* bond scission of adsorbed CH3CH2CH2C that gives CH2CH2CH2C* and H* on ruthenium (0001): rev-vdW-DF2 C-H bond length in the transition state (breaking bond) 1.56 Å, magnitude of the imaginary vibrational wavenumber at the saddle point, slab kept rigid 911 1/cm, Bader charge on the adsorbate in the transition state (net) -0.52 e, ΔZPE‡ (forward) -0.13 eV
* amorphous mixed oxide of indium, gallium and zinc in the atomic proportions 1:1:2, Zn atom (with a share of the trapped electrons; neighbours O at 1.94, 1.99 and 1.99 Å; nearest metal In at 2.53 Å; 4.38 Å from the defect) at interstitial H (charge -1; as a hydroxyl; nearest metals Zn at 2.6 Å, Zn at 2.6 Å, Ga at 2.6 Å, Ga at 2.6 Å and In at 2.9 Å): r2SCAN (remark: a learned potential made the glass; metals trap two of the electrons, and in HSE06 such forms are almost never as stable as charge +1; includes a lasting rearrangement of the glass) sphere-projected s population difference for the same atom (defective minus defect-free) 0.05
* a free-standing (001) film of 6 cation layers cut from monoclinic (P21/c) ZrO2, with 4 H2O taken up on each face per 27 Å² cell: PBEsol on r²SCAN+rVV10 geometries (remark: the same calculation in r2SCAN+rVV10 missed its lab check) surface energy γ (mean of both faces, relative to the crystal and free H2O at 0 K) -1.1 J/m2, adsorption energy per H2O relative to the bare film (negative if favorable) -1.092 eV
* the reaction NH3* + Cl* → NH2* + HCl* on Mo(110) precovered with 8.9 Cl per nm², 1.12 nm² cell: harmonic transition-state theory on r²SCAN+rVV10//rev-vdW-DF2 (remark: the same calculation in rev-vdW-DF2 missed its lab check on clean surfaces' barriers; the layer rearranges into a higher form than its reference, and a lower one may exist; the barrier may be too high, as the path starts above the reactants' lowest state) log10 k_fwd (s⁻¹ per site, unit coverages) at 200 °C 2.9, log10 k_fwd (s⁻¹ per site, unit coverages) at 300 °C 4.7, log10 k_fwd (s⁻¹ per site, unit coverages) at 400 °C 6.0
* H_i in a-Ga-Zn-O (Ga:Zn = 5:1), 174-atom model no. 7: HSE06 (relaxed in HSE06) + transition-state theory with r²SCAN prefactors (remark: a learned potential made the glass; the activation energy is too high, to judge by measurements) activation energy of the defect's diffusivity at charge +1, 100 to 400 °C 1.15 eV, log10 of the diffusion prefactor in cm²/s (charge +1, 100 to 400 °C) -1.4
* an O vacancy near the interface of amorphous HfO2 on monolayer WS2, 6.1 Å into the amorphous HfO2 from interface 1, at a site bonded to 3 Hf: r²SCAN+rVV10 (remark: one site in one model; one charge is only metastable; the same calculation in HSE06 missed its lab check) Fermi level at the +1/0 charge-state crossover, relative to the monolayer WS2 VBM 2.43 eV
* hydroxylated wurtzite ZnO(0001), with 5.6 bridging OH per nm², band of the umbrella of CH3 bonded to Si (3 modes per cell) at the reacting site after the step O-H* + SiMe3(NMe2) → O-SiMe3* + HNMe2, 1.1 nm² cell: rev-vdW-DF2 (remark: not checked against measurements; the slab has an unscreened polarization field; the product may have lower forms) surface-normal component of the infrared intensity per cell 17 km/mol
* amorphous In2O3, In atom (bonded to 5 O; 3.00 Å from the defect) at an O vacancy (charge 0; the missing O was bonded to 4 In; nearest metals In at 1.8 Å, In at 2.0 Å, In at 2.6 Å, In at 3.0 Å and In at 3.7 Å): LAK on r²SCAN geometries (remark: such values missed their lab check, which had only other elements; a learned potential made the glass; it may ionize in a larger cell) ¹¹⁵In quadrupolar coupling constant C_Q 302 MHz